compound & space group & system & functional & result \\
\hline
ordered GeSe0.2S0.8 & C2/m, monoclinic & - & r2SCAN+rVV10 & theoretical density 4.76 g/cm^3; energy above the lowest-energy combination of other phases 119 meV atom⁻¹; cohesive energy (E_coh) 3.70 eV/atom \\
RbTmW2O8 & C2/c, monoclinic & - & DFT-HSE06 & theoretical density 7.88 g/cm^3; energy above the lowest-energy combination of other phases 17 meV atom⁻¹ \\
Mg2Cd3In6 & P-1, triclinic & - & DFT-r2SCAN & theoretical density 6.82 g/cm^3; energy above the lowest-energy combination of other phases 39 meV atom⁻¹; cohesive energy (E_coh) 1.93 eV/atom; electronic DOS g(EF) 0.40 per eV per atom \\
Zn8PdSc15O32 & C2/m & - & DFT-HSE06 & theoretical density 4.54 g/cm^3; energy above the lowest-energy combination of other phases 41 meV atom⁻¹ \\
zinc-blende GeC & F-43m & - & DFT-r2SCAN & theoretical density 5.90 g/cm^3; energy above the lowest-energy combination of other phases 368 meV atom⁻¹; cohesive energy (E_coh) 5.38 eV/atom \\
Ga8Zr32BN24 & P-6m2, hexagonal & NSP calculation & DFT-r2SCAN & theoretical density 7.07 g/cm^3; cohesive energy (E_coh) 6.59 eV/atom; electronic DOS g(EF) 0.316 per eV per atom \\
La3O3Se & R-3, rhombohedral & - & DFT-r2SCAN & theoretical density 5.88 g/cm^3; energy above the lowest-energy combination of other phases 24 meV atom⁻¹; cohesive energy (E_coh) 6.54 eV/atom \\
HfCuSi2 & P4/nmm & - & r2SCAN+rVV10 & theoretical density 8.28 g/cm^3; energy above the lowest-energy combination of other phases 7 meV atom⁻¹; cohesive energy (E_coh) 5.61 eV/atom; electronic DOS g(EF) 0.34 per eV per atom \\